Calculated properties

HSE06 (relaxed in HSE06) run on substitutional F on the O site in amorphous In-Zn-O (In:Zn = 1:1) (remark: a learned potential made the glass; not checked against measurements; the sites that gave a value needn't be typical) finished: width (standard deviation) of the distribution over sites of V_O filling energies (from half a molecule of F2, charge going from 0 to +1, E_F = E_CBM) = 0.39 eV
DFT (r2SCAN) run on N on O's site in amorphous In-Ga-Zn oxide (In:Ga:Zn = 3:1:2) (remark: a learned potential made the glass; not checked against measurements, and a related check on crystals missed; the sites that gave a value needn't be typical) finished: width (standard deviation) of the distribution over sites of V_O filling energies (from half a molecule of N2, charge going from 0 to -1, E_F = E_CBM) = 0.32 eV, width (standard deviation) of the distribution over sites of V_O filling energies (from half a molecule of N2, charge going from +2 to -1, E_F = E_CBM) = 0.89 eV
HSE06 (relaxed in HSE06) run on Cl_O in amorphous In-Ga-Zn-O (In:Ga:Zn = 2:1:2) (remark: a learned potential made the glass; not checked against measurements) finished: width (standard deviation) of the distribution over sites of V_O filling energies (from half a molecule of Cl2, charge going from 0 to +1, E_F = E_CBM) = 0.36 eV
HISS run on substitutional N on the O site in amorphous In-Ga-O (In:Ga = 1:2) (remark: a learned potential made the glass; not checked against measurements, and a related check on crystals missed) finished: width (standard deviation) of the distribution over sites of V_O filling energies (from half a molecule of N2, charge going from 0 to -1, E_F = E_CBM) = 0.79 eV, width (standard deviation) of the distribution over sites of V_O filling energies (from half a molecule of N2, charge going from +2 to -1, E_F = E_CBM) = 1.00 eV